Simulation summary

crystal & case & functional & remark & result \\
\hline
InGaZnO₄ (R3m) containing 3.1×10²¹ cm⁻³ of W_In defects (25% of In sites) & crystal with separate Ga and Zn layers, periodically repeated neutral dopants, lattice parameters fixed at the undoped r2SCAN values & DFT (r2SCAN) & not checked against measurements & average relative lattice constant change expected on relaxing the supercell -0.044 %; stress-free strain along c -0.487 %; lattice strain perpendicular to the c axis upon cell relaxation 0.178 %; fractional lattice constant change divided by dopant number density -0.14 Å³; calculated bandgap variation arising from impurity-induced lattice strain alone 0.016 eV \\
Ta-doped 2H-MoSe₂ (P63/mmc) with 2% of Mo sites substituted (3.2×10²⁰ cm⁻³) & bulk layered structure, superlattice of neutral dopant atoms, dopant-free r2SCAN+rVV10 cell parameters & r2SCAN+rVV10 & not checked against measurements & average relative lattice constant change expected on relaxing the supercell -0.024 %; stress-free strain along c -0.402 %; lattice strain perpendicular to the c axis upon cell relaxation 0.165 %; fractional lattice constant change divided by dopant number density -0.74 Å³; calculated bandgap variation arising from impurity-induced lattice strain alone -0.023 eV \\
InGaZnO₄ (R3m) containing 3.1×10²¹ cm⁻³ of Sc_In defects (25% of In sites) & crystal with separate Ga and Zn layers, periodically repeated neutral dopants, lattice parameters fixed at the undoped r2SCAN values & DFT (r2SCAN) & not checked against measurements & average relative lattice constant change expected on relaxing the supercell -0.209 %; stress-free strain along c -0.178 %; lattice strain perpendicular to the c axis upon cell relaxation -0.225 %; fractional lattice constant change divided by dopant number density -0.68 Å³; calculated bandgap variation arising from impurity-induced lattice strain alone 0.023 eV \\
0.781 at.% Tl-substituted Ge (Fd-3m, impurity density 3.4×10²⁰ cm⁻³) & periodic neutral impurities, r2SCAN lattice of the undoped host & DFT (r2SCAN) & - & average relative lattice constant change expected on relaxing the supercell 0.151 %; fractional lattice constant change divided by dopant number density 4.41 Å³ \\
P-4m2 Si₃Ge with 3.8×10²⁰ Sn atoms/cm³ occupying 3.12% of the Ge positions & chemically ordered alloy, periodic neutral impurities, r2SCAN lattice of the undoped host & DFT (r2SCAN) & not checked against measurements & average relative lattice constant change expected on relaxing the supercell 0.126 %; stress-free strain along c 0.132 %; lattice strain perpendicular to the c axis upon cell relaxation 0.124 %; fractional lattice constant change divided by dopant number density 3.36 Å³; calculated bandgap variation arising from impurity-induced lattice strain alone 0.008 eV \\
P-4m2 Si₃Ge with 3.8×10²⁰ C atoms/cm³ occupying 3.12% of the Ge positions & chemically ordered alloy, periodic neutral impurities, r2SCAN lattice of the undoped host & DFT (r2SCAN) & not checked against measurements & average relative lattice constant change expected on relaxing the supercell -0.340 %; stress-free strain along c -0.352 %; lattice strain perpendicular to the c axis upon cell relaxation -0.333 %; fractional lattice constant change divided by dopant number density -9.01 Å³; calculated bandgap variation arising from impurity-induced lattice strain alone -0.022 eV \\
InGaZnO₄ (R3m) containing 1.4×10²¹ cm⁻³ of Ti_In defects (11.1% of In sites) & crystal with separate Ga and Zn layers, periodically repeated neutral dopants, lattice parameters fixed at the undoped r2SCAN values & DFT (r2SCAN) & not checked against measurements & average relative lattice constant change expected on relaxing the supercell -0.165 %; stress-free strain along c -0.039 %; lattice strain perpendicular to the c axis upon cell relaxation -0.228 %; fractional lattice constant change divided by dopant number density -1.21 Å³; calculated bandgap variation arising from impurity-induced lattice strain alone 0.016 eV \\
F-43m SiGe host with carbon incorporated at 3.7% of the silicon lattice positions (8.7×10²⁰ cm⁻³) & chemically ordered alloy, periodic neutral impurities, r2SCAN lattice of the undoped host & DFT (r2SCAN) & not checked against measurements & average relative lattice constant change expected on relaxing the supercell -0.582 %; fractional lattice constant change divided by dopant number density -6.70 Å³; calculated bandgap variation arising from impurity-induced lattice strain alone -0.027 eV \\
P63mc GaN containing 1.2×10²¹ cm⁻³ of Be_Ga substitutional defects (2.78% of Ga sites) & periodic neutral impurities, r2SCAN lattice of the undoped host & DFT (r2SCAN) & not checked against measurements & average relative lattice constant change expected on relaxing the supercell -0.288 %; stress-free strain along c -0.244 %; lattice strain perpendicular to the c axis upon cell relaxation -0.309 %; fractional lattice constant change divided by dopant number density -2.36 Å³; calculated bandgap variation arising from impurity-induced lattice strain alone 0.056 eV \\
diamond-cubic Ge (Fd-3m) with 3.12% of its atoms replaced by P (1.4×10²¹ cm⁻³) & periodic neutral impurities, r2SCAN lattice of the undoped host & DFT (r2SCAN) & rough, as the carriers share unlike valleys & average relative lattice constant change expected on relaxing the supercell 0.069 %; fractional lattice constant change divided by dopant number density 0.50 Å³ \\
β-Ga₂O₃:W (C2/m) with [W] = 3.2×10²¹ cm⁻³ (8.33% of the Ga sites) & periodic array of neutral dopants, site beside 6 O, at the undoped r2SCAN lattice, site symmetry m & DFT (r2SCAN) & not checked against measurements & average relative lattice constant change expected on relaxing the supercell 0.860 %; lattice strain along a if the cell were freed 0.823 %; lattice strain along b if the cell were freed 1.240 %; lattice strain normal to a and b if the cell were freed 0.516 %; fractional lattice constant change divided by dopant number density 2.71 Å³; calculated bandgap variation arising from impurity-induced lattice strain alone -0.199 eV \\
Zn-site-doped InGaZnO₄ (R3m, Nb/(Nb + Zn) = 6.25 at.%, N_Nb = 7.7×10²⁰ cm⁻³) & crystal with separate Ga and Zn layers, periodically repeated neutral dopants, lattice parameters fixed at the undoped r2SCAN values & DFT (r2SCAN) & not checked against measurements & average relative lattice constant change expected on relaxing the supercell 0.319 %; stress-free strain along c 0.441 %; lattice strain perpendicular to the c axis upon cell relaxation 0.258 %; fractional lattice constant change divided by dopant number density 4.16 Å³; calculated bandgap variation arising from impurity-induced lattice strain alone -0.040 eV \\
Ge (Fd-3m) with C on 3.12% of the Ge sites (1.4×10²¹ cm⁻³) & periodic array of neutral dopants, at the undoped r2SCAN lattice & DFT (r2SCAN) & - & average relative lattice constant change expected on relaxing the supercell -1.157 %; fractional lattice constant change divided by dopant number density -8.47 Å³ \\
As-doped 2H-MoS₂ (P63/mmc) with 2.08% of S sites substituted (7.7×10²⁰ cm⁻³) & bulk layered structure, superlattice of neutral dopant atoms, dopant-free r2SCAN+rVV10 cell parameters & r2SCAN+rVV10 & not checked against measurements & average relative lattice constant change expected on relaxing the supercell -0.093 %; stress-free strain along c -0.757 %; lattice strain perpendicular to the c axis upon cell relaxation 0.239 %; fractional lattice constant change divided by dopant number density -1.21 Å³; calculated bandgap variation arising from impurity-induced lattice strain alone -0.045 eV \\
SnO2 (P42/mnm) with F on 1.56% of the O sites (8.6×10²⁰ cm⁻³) & periodic array of neutral dopants, at the undoped r2SCAN lattice & DFT (r2SCAN) & not checked against measurements & average relative lattice constant change expected on relaxing the supercell 0.247 %; stress-free strain along c 0.322 %; lattice strain perpendicular to the c axis upon cell relaxation 0.209 %; fractional lattice constant change divided by dopant number density 2.86 Å³; calculated bandgap variation arising from impurity-induced lattice strain alone -0.089 eV \\
Ga-site-doped InGaZnO₄ (R3m, Al/(Al + Ga) = 4 at.%, N_Al = 4.9×10²⁰ cm⁻³) & crystal with separate Ga and Zn layers, periodically repeated neutral dopants, lattice parameters fixed at the undoped r2SCAN values & DFT (r2SCAN) & not checked against measurements & average relative lattice constant change expected on relaxing the supercell -0.059 %; stress-free strain along c -0.025 %; lattice strain perpendicular to the c axis upon cell relaxation -0.077 %; fractional lattice constant change divided by dopant number density -1.21 Å³; calculated bandgap variation arising from impurity-induced lattice strain alone 0.006 eV \\
InP (F-43m) with Ge on 1.56% of the P sites (3.1×10²⁰ cm⁻³) & periodic array of neutral dopants, at the undoped r2SCAN+rVV10 lattice & DFT (r2SCAN) & not checked against measurements & average relative lattice constant change expected on relaxing the supercell 0.066 %; fractional lattice constant change divided by dopant number density 2.15 Å³; calculated bandgap variation arising from impurity-induced lattice strain alone -0.012 eV \\
Ga-site-doped InGaZnO₄ (R3m, Hf/(Hf + Ga) = 4 at.%, N_Hf = 4.9×10²⁰ cm⁻³) & crystal with separate Ga and Zn layers, periodically repeated neutral dopants, lattice parameters fixed at the undoped r2SCAN values & DFT (r2SCAN) & not checked against measurements & average relative lattice constant change expected on relaxing the supercell 0.208 %; stress-free strain along c 0.201 %; lattice strain perpendicular to the c axis upon cell relaxation 0.212 %; fractional lattice constant change divided by dopant number density 4.24 Å³; calculated bandgap variation arising from impurity-induced lattice strain alone -0.024 eV \\
InAs (F-43m) with Y on 6.25% of the In sites (1.1×10²¹ cm⁻³) & periodic array of neutral dopants, at the undoped r2SCAN+rVV10 lattice & DFT (r2SCAN) & not checked against measurements & average relative lattice constant change expected on relaxing the supercell 0.406 %; fractional lattice constant change divided by dopant number density 3.66 Å³; calculated bandgap variation arising from impurity-induced lattice strain alone -0.067 eV \\
2H-WS2 (P63/mmc) with Br on 6.25% of the S sites (2.3×10²¹ cm⁻³) & bulk layered crystal, periodic array of neutral dopants, at the undoped r2SCAN+rVV10 lattice & r2SCAN+rVV10 & not checked against measurements; rough, as the carriers share unlike valleys & average relative lattice constant change expected on relaxing the supercell 0.373 %; stress-free strain along c 0.891 %; lattice strain perpendicular to the c axis upon cell relaxation 0.114 %; fractional lattice constant change divided by dopant number density 1.62 Å³; calculated bandgap variation arising from impurity-induced lattice strain alone 0.045 eV \\
Nb-doped 2H-MoTe₂ (P63/mmc) with 3.12% of Mo sites substituted (4.1×10²⁰ cm⁻³) & bulk layered structure, superlattice of neutral dopant atoms, dopant-free r2SCAN+rVV10 cell parameters & r2SCAN+rVV10 & not checked against measurements; rough, as the carriers share unlike valleys & average relative lattice constant change expected on relaxing the supercell -0.012 %; stress-free strain along c -0.469 %; lattice strain perpendicular to the c axis upon cell relaxation 0.217 %; fractional lattice constant change divided by dopant number density -0.28 Å³; calculated bandgap variation arising from impurity-induced lattice strain alone -0.030 eV \\
Si3Ge (P-4m2) with Bi on 6.25% of the Ge sites (7.5×10²⁰ cm⁻³) & ordered alloy, periodic array of neutral dopants, at the undoped r2SCAN lattice & DFT (r2SCAN) & not checked against measurements; rough, as the carriers share unlike valleys & average relative lattice constant change expected on relaxing the supercell 0.300 %; stress-free strain along c 0.424 %; lattice strain perpendicular to the c axis upon cell relaxation 0.238 %; fractional lattice constant change divided by dopant number density 3.99 Å³; calculated bandgap variation arising from impurity-induced lattice strain alone 0.011 eV \\
heavily germanium-doped 3C-SiC (F-43m, doping concentration 1.5×10²¹ cm⁻³, 3.12% Si-site substitution) & periodic neutral impurities, r2SCAN lattice of the undoped host & DFT (r2SCAN) & not checked against measurements & average relative lattice constant change expected on relaxing the supercell 0.155 %; fractional lattice constant change divided by dopant number density 1.02 Å³; calculated bandgap variation arising from impurity-induced lattice strain alone 0.003 eV \\
1.85 at.% B-substituted Si (Fd-3m, impurity density 9.2×10²⁰ cm⁻³) & periodic neutral impurities, r2SCAN lattice of the undoped host & DFT (r2SCAN) & - & average relative lattice constant change expected on relaxing the supercell -0.530 %; fractional lattice constant change divided by dopant number density -5.78 Å³ \\
F-43m GaAs host with germanium incorporated at 3.7% of the gallium lattice positions (8.1×10²⁰ cm⁻³) & periodic neutral impurities, r2SCAN lattice of the undoped host & DFT (r2SCAN) & - & average relative lattice constant change expected on relaxing the supercell 0.215 %; fractional lattice constant change divided by dopant number density 2.65 Å³ \\
Sn-doped 3C-SiC (F-43m, 7.6×10²⁰ cm⁻³, 1.56% of Si sites substituted) & periodic neutral impurities, r2SCAN lattice of the undoped host & DFT (r2SCAN) & not checked against measurements & average relative lattice constant change expected on relaxing the supercell 0.248 %; fractional lattice constant change divided by dopant number density 3.29 Å³; calculated bandgap variation arising from impurity-induced lattice strain alone 0.005 eV \\
2H-WSe₂ (P63/mmc) with 12.5% of the W atoms replaced by Nb (2.0×10²¹ cm⁻³) & bulk layered structure, superlattice of neutral dopant atoms, dopant-free r2SCAN+rVV10 cell parameters & r2SCAN+rVV10 & not checked against measurements; rough, as the carriers share unlike valleys & average relative lattice constant change expected on relaxing the supercell 0.138 %; stress-free strain along c -0.952 %; lattice strain perpendicular to the c axis upon cell relaxation 0.683 %; fractional lattice constant change divided by dopant number density 0.69 Å³; calculated bandgap variation arising from impurity-induced lattice strain alone -0.052 eV \\
InGaZnO₄ (R3m) containing 1.4×10²¹ cm⁻³ of Ge_Ga defects (11.1% of Ga sites) & crystal with separate Ga and Zn layers, periodically repeated neutral dopants, lattice parameters fixed at the undoped r2SCAN values & DFT (r2SCAN) & not checked against measurements & average relative lattice constant change expected on relaxing the supercell 0.167 %; stress-free strain along c -0.019 %; lattice strain perpendicular to the c axis upon cell relaxation 0.260 %; fractional lattice constant change divided by dopant number density 1.22 Å³; calculated bandgap variation arising from impurity-induced lattice strain alone -0.015 eV \\
InGaZnO4 (R3m) with Ca on 11.1% of the Zn sites (1.4×10²¹ cm⁻³) & crystal with Ga and Zn in separate layers, periodic array of neutral dopants, at the undoped r2SCAN lattice & DFT (r2SCAN) & not checked against measurements & average relative lattice constant change expected on relaxing the supercell 0.402 %; stress-free strain along c 0.639 %; lattice strain perpendicular to the c axis upon cell relaxation 0.283 %; fractional lattice constant change divided by dopant number density 2.95 Å³; calculated bandgap variation arising from impurity-induced lattice strain alone -0.053 eV \\
3C-SiC (F-43m) with B on 0.926% of the C sites (4.5×10²⁰ cm⁻³) & periodic array of neutral dopants, at the undoped r2SCAN lattice & DFT (r2SCAN) & not checked against measurements & average relative lattice constant change expected on relaxing the supercell 0.073 %; fractional lattice constant change divided by dopant number density 1.64 Å³; calculated bandgap variation arising from impurity-induced lattice strain alone 0.001 eV \\
β-Ga₂O₃:I (C2/m) with [I] = 1.6×10²¹ cm⁻³ (2.78% of the O sites) & periodic array of neutral dopants, site beside 3 Ga (1 of them tetrahedral), at the undoped r2SCAN lattice & DFT (r2SCAN) & not checked against measurements; forms that distort the whole host were lower & average relative lattice constant change expected on relaxing the supercell 1.283 %; lattice strain along a if the cell were freed 1.103 %; lattice strain along b if the cell were freed 0.909 %; lattice strain normal to a and b if the cell were freed 1.838 %; fractional lattice constant change divided by dopant number density 8.09 Å³; calculated bandgap variation arising from impurity-induced lattice strain alone -0.313 eV \\
F-43m GaAs host with beryllium incorporated at 1.56% of the gallium lattice positions (3.4×10²⁰ cm⁻³) & periodic neutral impurities, r2SCAN lattice of the undoped host & DFT (r2SCAN) & - & average relative lattice constant change expected on relaxing the supercell -0.150 %; fractional lattice constant change divided by dopant number density -4.38 Å³ \\